ZrSi3O8 in C2/m
functional: revTPSS
volume per atom: 9 Å3/atom

gallium selenide, 2D slab
functional: r2SCAN meta-GGA
VBM depth below vacuum: 6.1 eV

FeTeSe in Pmn2_1, no. 31, under uniaxial strain of +1.5% in the [010] direction, other dimensions fixed
functional: AM05
remark: doubtful: the gap is so narrow that the bands may be crossed or inverted
calculated band gap Eg: 0.1 eV

TiHf2NbO8 in P2, -1.5% uniaxial strain along [010]
functional: MACE-MPA-0 (machine-learned potential)
elastic strain energy: 1.033 meV per atom
uniaxial normal stress (compression negative): -1.611 GPa

TaZrHfN3 in P3m1, no. 156
functional: PET-OMat-S (machine-learned potential)
Hill shear modulus: 116.1 GPa
E_Hill: 304.6 GPa
elastic constant C11: 414.8 GPa
elastic constant C12: 174.1 GPa
elastic constant C13: 220.7 GPa
elastic constant C33: 363.5 GPa

GaInS3 in R3c, no. 161
functional: SevenNet-l3i5+D3(BJ) (machine-learned potential)
ΔEf: -0.6 eV per atom

SnPb3O4 in I4mm, +2.4% biaxial strain in the (001) plane
functional: SCAN
direction-averaged hole mass mh (harmonic mean): 2.733 m0

ordered TiS1.25Se0.75 in P3m1, no. 156, P3m1 chemical order, 25% hetero-pairs
functional: PBE+D3(BJ)
N(E) within ~0.4 eV of EF: 0.424 states/eV per atom

copper(II) selenide in P4_2/mmc, no. 131
functional: MACE-MPA-0 (machine-learned potential)
Hill shear modulus: 9.46 GPa
E_Hill: 26.97 GPa
elastic constant C11: 82.46 GPa
elastic constant C12: 24.41 GPa
elastic constant C13: 65.41 GPa
elastic constant C33: 144.4 GPa

MoNbO4, 2D slab, under an in-plane biaxial strain of +3.6%
functional: DFT-LDA
workfunction: 7.6 eV

TlSbSn2O6 in Amm2, no. 38
functional: MACE-MPA-0 (machine-learned potential)
Hill shear modulus: 49.56 GPa
E_Hill: 128.4 GPa
Poisson's ratio from the Hill-averaged bulk and shear moduli: 0.296
isotropic aggregate VP: 4.748 km s⁻¹
transverse wave speed cT in a polycrystalline solid: 2.558 km s⁻¹
Debye temperature ΘD from the average sound velocity: 349.0 K

TaSbV2O10 in P4, +0.8% biaxial strain in the (001) plane
functional: RPBE
calculated band gap Eg: 1.5 eV

Zn2Hg2SeTe3 in Pm
functional: DFT (PBEsol)
ΔEf: -0.3 eV per atom

GaSb in Pa-3
functional: DFT (PBE)
remark: doubtful: it includes the strain energy of another functional's geometry
energy difference ΔE with respect to the R-3m phase: -224.4 meV per atom

AlGa2InO6 in R3, no. 146
functional: MACE-MPA-0 (machine-learned potential)
bulk elastic modulus: 184 GPa

Cd2LaGe2 in P-3m1, no. 164
functional: DFT (PBE)
volume per atom: 26 Å3/atom